PBEsol on r2SCAN+rVV10 geometries run on short-circuited W(110)/Hf0.5Zr0.5O2(001)/W(110) capacitor with a polar Pca2_1 film, 8 cation planes thick, ordered alloy, bcc W strained to fit the film, abrupt single-domain model, polarization counted from cubic fluorite, with 1/2 O removed and 1/2 N added for each outermost cation at its top interface, polarized toward the top interface (remark: not checked against measurements) finished: n-type Schottky barrier shift at the top interface with respect to the stoichiometric case = -0.60 eV
r2SCAN+rVV10 run on polar Pca2_1 Hf0.5Zr0.5O2(001) slab between the Ti faces of two TiN(111) electrodes shorted together, 8 cation planes thick, ordered alloy, rock-salt TiN strained to fit the film, abrupt single-domain model, polarization counted from cubic fluorite, with 1 O added for each outermost cation at its top interface, polarized toward the top interface (remark: not checked against measurements; a band edge is near the Fermi level in r2SCAN+rVV10, so carriers may spill into the film; the reference film became distorted at an interface) finished: n-type Schottky barrier shift at the top interface with respect to the stoichiometric case = -0.24 eV
TASK on r2SCAN+rVV10 geometries run on short-circuited Mo(110)/Hf0.5Zr0.5O2(001)/Mo(110) capacitor with a polar Pca2_1 film, 8 cation planes thick, ordered alloy, bcc Mo strained to fit the film, abrupt single-domain model, polarization counted from cubic fluorite, with Ti in place of all the outermost cations at its top interface, polarized toward the top interface (remark: not checked against measurements) finished: n-type Schottky barrier shift at the top interface with respect to the stoichiometric case = 0.70 eV
LDA on r2SCAN+rVV10 geometries run on a shorted capacitor of tetragonal (P4mm) BaTiO3 (001) between SrO-ended SrRuO3(001) electrodes, 17 cation planes thick, ending in TiO2, cubic perovskite SrRuO3 strained to fit the film, abrupt single-domain model, with Al in place of all the outermost cations at its top interface, polarized toward the top interface (remark: not checked against measurements; sensitive to spin) finished: n-type Schottky barrier shift at the top interface with respect to the stoichiometric case = 0.77 eV
r2SCAN+rVV10 run on tetragonal (P4mm) PbTiO3(001) sandwiched between RuO2-terminated SrRuO3(001) electrodes under short-circuit conditions, 17 cation planes thick, ending in PbO, cubic perovskite SrRuO3 strained to fit the film, abrupt single-domain model, with Ba in place of all the outermost cations at its top interface, polarized toward the top interface (remark: not checked against measurements; carriers spilled into the film in r2SCAN+rVV10, so barriers and fields reflect a pinned band edge, not the interface; a band edge is near the Fermi level in r2SCAN+rVV10, so carriers may spill into the film in the reference capacitor) finished: n-type Schottky barrier shift at the top interface with respect to the stoichiometric case = -0.30 eV
r2SCAN+rVV10 run on metal-ferroelectric-metal stack of (001)-oriented P4mm PbTiO3 and Pt(001) electrodes at zero bias, 17 cation planes thick, ending in PbO, fcc Pt strained to fit the film, abrupt single-domain model, with Sr in place of all the outermost cations at its top interface, polarized away from the top interface (remark: not checked against measurements) finished: n-type Schottky barrier shift at the top interface with respect to the stoichiometric case = 0.33 eV
r2SCAN+rVV10 run on wurtzite Al0.67Sc0.33N(0001) capacitor with short-circuited Al(111) electrodes, 8 cation planes thick, ordered alloy with zigzag chains of the rarer cation, fcc Al strained to fit the film, abrupt single-domain model, with 1/3 O added for each outermost cation at its top interface, polarized away from the top interface (remark: not checked against measurements; an electrode reconstructed; an electrode reconstructed in the reference capacitor) finished: n-type Schottky barrier shift at the top interface with respect to the stoichiometric case = 0.94 eV
RPBE on r2SCAN+rVV10 geometries run on a shorted capacitor of polar (Pca21) Hf0.5Zr0.5O2 (111) between Ru(0001) electrodes, 6 cation planes thick, ordered alloy, hcp Ru strained to fit the film, abrupt single-domain model, polarization counted from cubic fluorite, with 1/2 O added for each outermost cation at its top interface, polarized away from the top interface (remark: not checked against measurements) finished: n-type Schottky barrier shift at the top interface with respect to the stoichiometric case = 0.45 eV
r2SCAN+rVV10 run on wurtzite Al0.67Sc0.33N(0001) capacitor with short-circuited Pt(111) electrodes, 8 cation planes thick, ordered alloy with zigzag chains of the rarer cation, fcc Pt strained to fit the film, abrupt single-domain model, with Al in place of all the outermost cations at its top interface, polarized away from the top interface (remark: not checked against measurements) finished: n-type Schottky barrier shift at the top interface with respect to the stoichiometric case = 0.09 eV
RPBE on r2SCAN+rVV10 geometries run on wurtzite Al0.67Sc0.33N(0001) capacitor with short-circuited Mo(110) electrodes, 8 cation planes thick, ordered alloy with zigzag chains of the rarer cation, bcc Mo strained to fit the film, abrupt single-domain model, with 2/3 N added for each outermost cation at its top interface, polarized away from the top interface (remark: not checked against measurements; an electrode reconstructed) finished: n-type Schottky barrier shift at the top interface with respect to the stoichiometric case = 0.67 eV
r2SCAN+rVV10 run on hexagonal wurtzite Al0.67Sc0.33N(0001) slab between the Ti-terminated (111) surfaces of two TiN electrodes shorted together, 8 cation planes thick, ordered alloy with zigzag chains of the rarer cation, rock-salt TiN strained to fit the film, abrupt single-domain model, with 2/3 N added for each outermost cation at its top interface, polarized toward the top interface (remark: not checked against measurements; the electrode is strained by up to 5.6%) finished: n-type Schottky barrier shift at the top interface with respect to the stoichiometric case = -0.02 eV